Simulation summary

Si in P6_3/mmc, N-on-Si substitutional defect at the (0001)-plane I3 (T2) SF, charge state +1 by r2SCAN (VASP) (remark: not checked against measurements) → segregation energy at the site closest to the fault plane (negative = bound) -0.030 eV, minimum segregation energy among sites near the fault, negative if attractive -0.032 eV
Os in P63/mmc, Ru on Os's site at the I2 stacking fault on (0001) by RPBE on r2SCAN geometries (remark: not checked against measurements) → segregation energy at the site closest to the fault plane (negative = bound) -0.039 eV
Au in Fm-3m, chromium on the gold sublattice at the γ_us configuration for (111) slip by 1/6[11-2] by r2SCAN (remark: not checked against measurements) → segregation energy at the site closest to the fault plane (negative = bound) 0.067 eV, minimum segregation energy among sites near the fault, negative if attractive 0.002 eV, Δγ per 1% of sites (dilute random solution estimate) 2.4 mJ/m²
ScSi(010) slab with one Ru atom substituted at the Si site 2.1 Å below its Sc-terminated surface, lattice parameters c < a < b by rev-vdW-DF2 (remark: this method missed its lab check on pure metals; run without spin, though it may be magnetic; reference state: run without spin, though it may be magnetic) → segregation energy E_seg with respect to the same type of site at a depth of 5.4 Å (negative if this site is favoured) -0.18 eV
Pt in Fm-3m, Ni on Pt's site at the intrinsic stacking fault on (111) by PBEsol on r2SCAN geometries (remark: not checked against measurements) → segregation energy at the site closest to the fault plane (negative = bound) 0.056 eV, minimum segregation energy among sites near the fault, negative if attractive -0.007 eV